Simulation summary

Q: What does r²SCAN on r²SCAN+rVV10 geometries give for a surface Ga atom (bonded to 3 O, and to Cl of the adsorbate; 0.1 Å above the adsorbate-free surface's top heavy atom; Ga-O 1.77 to 1.91 Å, Ga-adsorbate Cl 2.30 Å; one of 2 alike) beside reacted ZrCl4 (split into Cl3Zr (on Ga and O) and Cl (on Ga)) on adsorbate-free β-Ga2O3(010) (θ = 0.73 nm⁻²) (remark: the surface is metastable, as it has a lower form; other products may be lower)?
A: The ground-state Bader charge of Ga is 1.84 e and the QTAIM charge of Ga in the presence of the core hole, including the hole's charge is 2.19 e.